Simulation summary

Task: estimate the r²SCAN+rVV10 result for neutral As on the Al site (next to 1 As and 3 P) in Al3 As4 Ga4 P3 (Cm, #8) (28-site supercell, all Δμ = 0 relative to the elemental phases).
Answer: defect formation enthalpy ΔHf 3.0 eV

Q: What does r²SCAN give for the neutral C interstitial in Cr1 Mo1 N4 W2 (P-6m2, #187) (32-site supercell, all Δμ = 0 relative to the elemental phases) (remark: doubtful)?
A: The defect formation enthalpy ΔHf is 3.7 eV.

Task: estimate the HSE result for Zr-site Hf (13-fold site) in N1 Zn1 Zr6 (P-1, #2) (site fraction 1/18).
Answer: substitution energy E_sub 0.1 eV

Q: What does r²SCAN give for a neutral Pt vacancy (4-fold site) in Al4 Ca2 Cu1 Pt3 (P-4m2, #115) (supercell of 30 atoms)?
A: The mean density of states in a window of roughly ±0.4 eV centred on EF is 0.441 states/eV per atom.

Q: What does HSE give for Ir3 Mg2 Ta2 (R-3m, #166)?
A: The mean density of states in a window of roughly ±0.4 eV centred on EF is 0.272 states/eV per atom.

Task: estimate the optPBE-vdW result for Fe-site Al (next to 4 Co and 4 Fe) in Co2 Fe7 (P-3m1, #164) (site fraction 1/28) (remark: doubtful: it includes the strain energy of another functional's geometry).
Answer: substitution energy E_sub -1.0 eV

Task: estimate the HSE result for the (110) face of Mn1 O2 (I4/m, #87) (d_slab = 6.9 Å) (remark: not the ground state).
Answer: magnetization M 1.0 μ_B/atom

Task: estimate the r²SCAN result for a neutral Sn vacancy in As4 Be1 Cd1 Sn2 (I-42m, #121) (supercell of 32 atoms).
Answer: average outward breathing displacement of the defect's nearest neighbours -0.198 Å and maximum atomic displacement in the host lattice 0.205 Å

Q: What does BEEF-vdW give for the (10-10) face of Ag5 Pt1 (P-62m, #189) (d_slab = 12.8 Å)?
A: The vacuum work function is 4.5 eV.

Task: estimate the r²SCAN+rVV10 result for Se-site Cl in ordered MgSe0.5Te0.5 (R3m, #160) (site fraction 1/16) (remark: doubtful: it includes the strain energy of another functional's geometry).
Answer: substitution energy E_sub 1.4 eV

Task: estimate the GGA-PBEsol result for a neutral Mn vacancy (14-fold site) in Mn4C (Pm-3m) (40-atom cell) (remark: doubtful: a reported test of magnetic order or of stability may not show what is said of it).
Answer: net magnetic moment of the simulation cell (spin only) 0.386 μ_B and maximum local spin moment 3.418 μ_B

Q: What does TM give for the (10-10) face of Nb2 Ti1 Zn6 (P6/mmm, #191) (d_slab = 6.3 Å)?
A: The mean density of states in a window of roughly ±0.2 eV centred on EF is 0.984 states/eV per atom.